Computed values

[r2SCAN] NH4LaCl4 in I4_1/a: theoretical Eg = 4.11 eV
[r2SCAN] Sr3RuO6 in P2_1/c: theoretical total gap width in the non-metallic spin channel = 1.38 eV
[r2SCAN] ScIrPdAl in F-43m (remark: metallic, and in good metals electrons carry most of the heat): bulk/shear modulus ratio = 5.84, longitudinal wave speed cL = 4.62 km/s, transverse sound velocity = 1.72 km/s, average sound speed v_avg = 1.96 km/s, θD = 234 K, theoretical minimum κL = 0.72 W/m-K
[r2SCAN] Ni3ZnGa3 in Ia-3d (remark: metallic, and in good metals electrons carry most of the heat): bulk/shear modulus ratio = 2.01, longitudinal wave speed cL = 5.54 km/s, transverse sound velocity = 3.03 km/s, average sound speed v_avg = 3.38 km/s, θD = 428 K, theoretical minimum κL = 1.2 W/m-K
[r2SCAN] Y2RhIrGa4 in Amm2 (remark: metallic, and in good metals electrons carry most of the heat): bulk/shear modulus ratio = 3.13, longitudinal wave speed cL = 4.21 km/s, transverse sound velocity = 1.99 km/s, average sound speed v_avg = 2.24 km/s, θD = 254 K, theoretical minimum κL = 0.66 W/m-K
[r2SCAN+rVV10] SnNbTe2 in P-6m2: bare plasma frequency ωpl = 3.31 eV, RMS Fermi velocity = 4.27 ×10⁵ m/s, product of resistivity and mean free path = 24.2 ×10⁻¹⁶ Ω m², lowest free-carrier plasma energy = 1.50 eV, maximum Drude plasma frequency = 3.92 eV, ρλ product along the best axis = 18.0 ×10⁻¹⁶ Ω m²
[r2SCAN] BaSrPd10 in Pmmm: Bader partial charge averaged over Ba sites = 1.30 e, Bader partial charge averaged over Sr sites = 1.44 e, Bader partial charge averaged over Pd sites = -0.27 e
[r2SCAN] La2Mg3Pd2 in C2/m: 400–700 nm absorption cross section per volume of a sphere in water in the small-particle limit = 24 μm²/μm³, 700–1350 nm absorption cross section per volume of a sphere in water in the small-particle limit = 4.7 μm²/μm³
[r2SCAN] SrPd2Zn4 in P42/mnm: CIELAB lightness = 81, CIE a* = -1, CIE b* = 8, chroma C* = 8
[r2SCAN] Hf2CoP in P2_1/m: ρλ along the worst axis = 23.7 ×10⁻¹⁶ Ω m²
[r2SCAN] Sr5Pt2Au2 in Cmce: ρλ along the worst axis = 43.7 ×10⁻¹⁶ Ω m²
[r2SCAN] ordered Sr0.875Ca0.125 in P-6m2: magnetization = 0.002 T
[r2SCAN+rVV10] YFe in R-3m: g(EF) = 0.86 per eV per atom
[r2SCAN+U] brownmillerite Ca2Cr2O5: effective electron mass in the c direction = 1.0 m_0, electron m* (∥ a) = 8.0 m_0
[r2SCAN] hexagonal Mn3Sn in P63/mmc: CIELAB lightness = 76, CIE a* = 2, CIE b* = 4, chroma C* = 5
[r2SCAN] Zr6CuSe2 in P-62m: ρλ along the worst axis = 60.1 ×10⁻¹⁶ Ω m²
[r2SCAN] LaAuAs in P63/mmc: Bader partial charge averaged over La sites = 1.66 e, Bader partial charge averaged over Au sites = -0.81 e, Bader partial charge averaged over As sites = -0.85 e
[r2SCAN] SrNiIn in Pnma: ρλ along the worst axis = 33.3 ×10⁻¹⁶ Ω m²
[r2SCAN+rVV10] Cs2Sn3Cl8 in C2/m: avg. Bader vol. (Cs) = 39.5 Å^3, avg. Bader vol. (Sn) = 22.4 Å^3, avg. Bader vol. (Cl) = 34.3 Å^3
[r2SCAN] Y2Cu2Si3 in Cmcm: Bader partial charge averaged over Y sites = 1.62 e, Bader partial charge averaged over Cu sites = -0.31 e, Bader partial charge averaged over Si sites = -0.87 e
[r2SCAN] ordered Hf0.25Zr0.5Ti0.25N in P2/m: CIELAB lightness = 93, CIE a* = -3, CIE b* = 18, chroma C* = 18
[r2SCAN] Cu2Zn8Al in C2/m: ε″ (interband, 3 eV) = 9.6, ε″ (interband, 5 eV) = 3.4
[r2SCAN] Y6CdSi2S14 in P3: heat of formation = -1.83 eV per atom
[r2SCAN] ordered Hf0.5Ti0.5Pd in P4/mmm: 5d-projected electron count per Hf site in the occupied bands = 3.0, centre of gravity of the occupied Hf 5d states with respect to the Fermi energy = -2.57 eV, 3d-projected electron count per Ti site in the occupied bands = 2.8, centre of gravity of the occupied Ti 3d states with respect to the Fermi energy = -1.61 eV, 4d-projected electron count per Pd site in the occupied bands = 9.2, centre of gravity of the occupied Pd 4d states with respect to the Fermi energy = -3.88 eV